Computed values

Sb (antimony) (#64)
functional: r²SCAN+rVV10
density: 6.32 g/cm³
energy above competing phases: 39 meV/atom
cohesive energy: 2.76 eV/atom
states at Fermi level: 0.08 per eV per atom
lab value: Sb (R-3m): density 6.62 g/cm³ (as-cast), cohesive energy 63.2 kcal/mol (enthalpy of atomization)

Fr5Pb2F9 (#139)
functional: r2SCAN
density: 6.66 g/cm³
energy above competing phases: 18 meV/atom